## orthorhombic Ni5In3Sn2(110) surface (space group Cmcm, No. 63), film thickness 7.9 Å
HISS results
electron work function: 4.41 eV

## tetragonal Pt2Pd3Cu(110) surface (space group P4/mmm, No. 123), film thickness 3.9 Å
r2SCAN+SOC results
remark: doubtful: it includes the strain energy of another functional's geometry
surface formation energy: 1.90 J m-2

## tetragonal Mg3Ir2Ag(110) surface (space group P4/mmm, No. 123), film thickness 11.2 Å
HSE06 hybrid DFT results
remark: doubtful
DOS within ~0.2 eV of E_F: 0.267 states/eV per atom

## tetragonal Ag3CuAl3 (space group I4mm, No. 107)
DFT (PBEsol) results
remark: without LO-TO splitting
ω_max(Γ): 265 cm^-1

## monoclinic ZnHg2In3P3S3 (space group Cm, No. 8)
Hartree-Fock results
remark: doubtful: it includes the strain energy of another functional's geometry
HgInPS–ZnInPS mixing energy (R3m endmembers as reference): -2.859 meV per atom

## calcite-type titanium(III) borate (space group R-3c, No. 167), Zr_Ti defect, site fraction 1/8
HSE06 hybrid DFT results
DOS within ~0.4 eV of E_F: 0.041 states/eV per atom
DOS spin polarization near E_F: 91.66 %
net magnetic moment of the simulation cell (spin only): 8 Bohr magnetons
largest local spin magnetic moment μ_spin: 1.475 Bohr magnetons

## Zr4AlIn (space group Amm2)
r2SCAN+SOC results
remark: doubtful: it includes the strain energy of another functional's geometry
Zr2In–Zr2Al mixing energy (P63/mmc endmembers as reference): 9.535 meV per atom

## rhombohedral In2Ga6P7As (space group R3m, No. 160), Hg_Ga defect (site 6 of 6), site fraction 1/18
MACE-MPA-0 (machine-learned potential) results
ΔE_sub: 1.08 eV